## α-cristobalite SiO2(101) with 4.9 single silanols per nm², band of the torsion of OH bonded to Si (one mode per cell) at the reacting site after the step O-MoCl4* + SiH4 → O-MoHCl3* + SiH3Cl (earlier: MoCl5 binds at O-H and loses Cl as HCl), 1.6 nm² cell
r2SCAN+rVV10 results
remark: such values missed their lab check in r2SCAN+rVV10; noisy force constants; the product may have lower forms
harmonic normal-mode frequency: 430 cm^-1
harmonic frequency with H replaced by D: 305 cm^-1

## the reaction Ru(C2H5)Cp(CO)2* → Ru(CH3CH)Cp(CO)2* + H* on Ru(0001) precovered with 5.0 C2H5 per nm², 1.59 nm² cell
harmonic transition-state theory on r2SCAN+rVV10//rev-vdW-DF2 results
remark: the same calculation in rev-vdW-DF2 missed its lab check on clean surfaces' barriers; the layer rearranges into a higher form than its reference, and a lower one may exist; the search may have missed a lower arrangement of the layer; may be too fast, as any rise to the separated fragments isn't counted
log₁₀ of the forward rate constant k_f (s⁻¹) at 200 °C: 8.6
log₁₀ of the forward rate constant k_f (s⁻¹) at 300 °C: 9.5
log₁₀ of the forward rate constant k_f (s⁻¹) at 400 °C: 10.1

## SiMe3(NMe2) adsorbed on bare monoclinic ZrO2(001), coverage 0.93 per nm², intact
RPBE-D3//r2SCAN+rVV10 results
remark: not checked against measurements; the surface is metastable, as it has a lower form; a bond of the surface opens
ΔE_ads (negative means binding): -1.40 eV

## AlClI2 adsorbate on Ni2Al3(10-11), Al-terminated
r2SCAN+rVV10//rev-vdW-DF2 results
remark: the same calculation in rev-vdW-DF2 missed its lab check on binding energies
G_ads (harmonic), 10 Pa, 200 °C: -1.60 eV
G_ads (harmonic), 10 Pa, 300 °C: -1.33 eV
G_ads (harmonic), 10 Pa, 400 °C: -1.07 eV

## Br-substituted R3m InGaZnO4 (O-site fraction 1.56%, dopant density 7.7×10²⁰ cm⁻³), crystal with Ga and Zn in separate layers, periodic array of neutral dopants, site beside 1 Ga and 3 Zn, at the undoped r2SCAN lattice, no spin-orbit coupling
TASK on r2SCAN geometries results
remark: the same calculation in HSE06 missed its lab check
optical effective mass for E ∥ c (pure host, rigid bands, equal electron count): 0.414 m_e
m*_opt ⊥ c (undoped host, rigid bands, same n): 0.396 m_e

## In-Ga-Zn oxide (amorphous, 1:4:1 metal atomic ratio), O atom (bonded to 1 In and 2 Ga at 1.84 to 2.12 Å), defect-free, quenched sample 5
HSE06 on r2SCAN geometries results
remark: such values missed their lab check; a learned potential made the glass
C_Q (e²qQ/h) of ¹⁷O: 5.93 MHz

## HfSiO4 with an amorphous structure, reaction Si-O + HCl → Si-Cl + H-O of one molecule with one Si-O bond, at one 1.65 Å bond picked as typical, with the attacked Si bonded to 4 O, and the leaving O to 1 Si and 2 Hf at angles of 125° and 137° to the bond
r2SCAN+rVV10 results
remark: a learned potential made the glass; the highest of 2 saddles; rough, as the saddle's unstable mode wasn't resolved; leaves out any barrier to the bond's final parting
ZPE correction to the TS energy (relative to the gas-phase molecule and the empty glass): 0.13 eV

## Si2N2O with an amorphous structure, reaction Si-N + HCl → Si-Cl + H-N of one molecule with one Si-N bond, at one 1.73 Å bond picked for a low transition state, with the attacked Si bonded to 1 O and 3 N, and the leaving N to 3 Si at angles of 93° and 156° to the bond
r2SCAN on r2SCAN+rVV10 geometries results
remark: barely checked against measurements; a learned potential made the glass; probably about 0.2 eV too low, to judge by coupled cluster on molecules; the attacked bond doesn't fully break; a higher saddle may lie on the way
reaction barrier measured from the free molecule and the empty glass: 1.29 eV
transition-state energy above the molecule's lowest state beside the bond: 0.65 eV

## In-Ga-Zn oxide (amorphous, 1:1:4 metal atomic ratio), O atom (bonded to 2 In and 2 Zn; 2.76 Å from the defect) (the lower in shift of 2 such) at an O vacancy holding two H (charge 0; as two H on metals; the missing O was bonded to 2 In and 2 Zn; nearest metals In at 2.0 Å, Zn at 2.1 Å, Zn at 2.2 Å, In at 2.9 Å and Ga at 3.1 Å)
DFT (r2SCAN) results
remark: not checked against measurements; a learned potential made the glass; with the core hole its sign may differ
initial-state O 1s core-level binding energy shift relative to the O average in the defect-free film: -0.13 eV
initial-state O 1s core-level binding energy shift relative to the same atom in the defect-free structure: 0.09 eV

## alpha-Al2O3 (space group R-3c), Na on Al's site, charge +1, spin 3/2, about C3 symmetry, nucleus: Al with 6 O at 1.78 to 2.03 Å, 1.96 Å from the atom with the most spin, mean of 3 alike
r2SCAN on HSE06 geometries results
remark: the ground state is unsure
e²qQ/h of ²⁷Al: 4.67 MHz
Voronoi atomic spin population ρ: -0.006 electrons

## α-antimony telluride, Au-on-Sb substitution (Au_{Sb})
r2SCAN+rVV10 with HSE06 band edges results
remark: a further charge may be stable; this method missed its lab check
maximum stable charge state, q_max: -1 e
lowest stable charge state q: -2 e

## AlN(0001), with three F for every four top Al atoms, C atom (bonded to 3 H, and to Al of the surface) of intact adsorbed InMe3, coverage 1.00 per nm²
PBEsol ΔSCF on r2SCAN+rVV10 geometries results
remark: its lab check passed, but had no case like this; the slab has an unscreened polarization field; partly dissociated, with a bond stretched by over 18%; the slab's own field lowers the top's lines by roughly 0.55 eV against the substrate's; at best metastable, as a reacted form is lower; a bond of the surface opens
C 1s binding energy (referenced to the vacuum level of the adsorbate-free surface, calibrated to one measured line): 289.46 eV

## 2×1-reconstructed Si0.5Ge0.5(100) with one H on each dimer atom, modified by adding O at 13.1 per nm², recoil ejection of SiO from the surface, kick along the outward normal to the group SiO as a whole with ligands that it shared with its neighbours, which has 3 Si-O and 1 O-Si bonds to the surface and whose Si lies 4.83 Å below the highest atom, 1.22 nm² cell at 0 K, one trajectory after a recoil of 22.4 eV
r2SCAN molecular dynamics results
normal kinetic energy of SiO at 64.47 fs: 2.67 eV
normal kinetic energy of SiO at 81.25 fs: 1.36 eV
normal kinetic energy of SiO at 103.75 fs: 1.02 eV
normal kinetic energy of SiO at 129.25 fs: 0.75 eV
normal kinetic energy of SiO at 159.11 fs: 0.52 eV
normal kinetic energy of SiO at 191.71 fs: 0.53 eV

## V_N near the Si3N4/GaN interface on the polar faces of GaN, 1.4 Å into the GaN from interface 1, the Ga face, (0001), of GaN against Si3N4
HISS results
remark: one site in one model; the same calculation in HSE06 missed its lab check
trap energy E_T − E_V for the +3/+1 transition, with respect to the GaN valence band: 0.86 eV
trap energy E_T − E_V for the +1/0 transition, with respect to the GaN valence band: 3.54 eV

## clean Rh(111), band of the antisymmetric N-H stretch of NH2 bonded to N and Rh (one mode per cell) at the reacting site after the step N2H4 → NHNH2* + H* (N2H4 dissociates at a bond to H), 1.0 nm² cell
r2SCAN+rVV10 results
remark: not checked against measurements; the product may have lower forms
IR intensity per cell with the field normal to the surface: 0.0 km/mol

## polar orthorhombic HfO2 (space group Pca2_1) with 3.12% of the cations replaced by Sc and 1.56% of the anions replaced by H, stress-free, one quasi-random Hf31ScO63H cell, uniform polarization reversal through the tetragonal structure
DFT (LDA) results
remark: not checked against measurements
energy barrier for polarization reversal: 75.2 meV per formula unit
energy offset of the reversed-polarization state from the starting state, without dopant migration: 3.0 meV per formula unit
half of the polarisation reversal 2P_s along the c-axis: 55.5 μC/cm²